Simulation summary

Q: What does r2SCAN give for a Si-on-Ge substitution in pyroxene CaZnGe2O6 (site fraction 1/8)?
A: The unit-cell edge length a is 10.13 Å, the b-axis length is 8.957 Å, the c is 5.414 Å, the mean distance between the dopant and its 4 nearest neighbours is 1.644 Å and the lattice volume change on a per-atom basis is -0.785 %.

Task: estimate the LDA result for beta-TiCu4.
Answer: electronic density of states near the Fermi level (within about 0.4 eV) 0.431 states/eV per atom

Q: What does LDA give for a freestanding sheet of VSn3S3Se5 (No. 6) (1-layer)?
A: The electronic density of states near the Fermi level (within about 0.2 eV) is 0.285 states/eV per atom and the largest atomic spin magnetic moment is 0.000 μ_B.

Q: What does r2SCAN give for the (11-20) facet of ordered K1.5Na1.5Bi (No. 156) (film 8.4 angstroms in thickness)?
A: The ionization energy is 2.71 eV.

Q: What does HISS give for the (001) facet of ScTi3 (No. 59) (film 15.7 angstroms in thickness)?
A: The WF is 3.36 eV.

Task: estimate the PBEsol result for a Pb-on-Sn substitution in L12 Ni3Sn (No. 221) (site fraction 1/8).
Answer: energy of substitution 1.37 eV

Task: estimate the MACE-MPA-0 (machine-learned potential) result for Hf4Ni2AsP (No. 2).
Answer: K0 150 GPa

Task: estimate the HSE12 result for LaTl5Te4 (C2/m).
Answer: calculated minimum direct energy gap 1.903 eV

Q: What does HSE06 give for a neutral Os-site vacancy in CsCl-type osmium monosilicide (32-site supercell, μ_Si at the Si-rich limit) (remark: doubtful: it includes the strain energy of another functional's geometry)?
A: The formation energy is 1.50 eV.

Task: estimate the SevenNet-0 (machine-learned potential) result for Cu3Nb2O8 (No. 2) (remark: not the ground state).
Answer: K0 72 GPa

Q: What does r2SCAN give for a Pt-on-Co substitution (site 1 of 2) in Ca3Co2O6 (No. 167) (site fraction 1/8)?
A: The net spin magnetization integrated over the cell is 11 μ_B and the largest atomic spin magnetic moment is 2.831 μ_B.

Task: estimate the HSE06+D3(BJ) result for a Bi-on-W substitution (next to 1 S and 5 Se) in TaW3S3Se5 (No. 1) (site fraction 1/6) (remark: doubtful: it includes the strain energy of another functional's geometry).
Answer: energy of substitution 5.63 eV

Q: What does r2SCAN give for BaCaMn2O5 (No. 123) (remark: not the ground state)?
A: The V/N is 12.6 Å3/atom.

Q: What does HSE06 give for the (001) surface of La3Co (Pnma) (16.2 Å film)?
A: The WF is 2.51 eV.

Task: estimate the LDA result for the (100) facet of Pd2PtSn2 (No. 36) (film 4.3 angstroms in thickness) (remark: doubtful: it includes the strain energy of another functional's geometry).
Answer: specific surface energy 1.41 J/m2

Task: estimate the r2SCAN result for HfNbTa2C4 (No. 2).
Answer: electronic density of states near the Fermi level (within about 0.4 eV) 0.294 states/eV per atom